With HSE06, we obtain for BeHgGe2N4 (C222) (remark: doubtful) a theoretical E_gap of 0.29 eV. Calculations on ZrAgSn (P-62m) with PBEsol yield a theoretical E_gap of 0.00 eV. Calculations on Zr5GaGe2 (I4/mcm) with PBEsol yield a theoretical E_gap of 0.00 eV. Calculations on Mo3Zn (Pm-3n) with HSE06 yield a theoretical E_gap of 0.00 eV. Calculations on C2H6Cl5TaS (Cmc21) with DSH yield a theoretical E_gap of 5.10 eV. Calculations on Cs2CaMn2Te4 (C2/m) with r²SCANh yield a theoretical E_gap of 2.83 eV. Calculations on Y2AuMg (Fm-3m) (cell parameters taken from Y2AuZn) with HSE06 yield a theoretical E_gap of 0.00 eV. With r2SCAN, we obtain for Hf3In2 (R-3m) (external pressure of 0.5 GPa) a theoretical E_gap of 0.00 eV.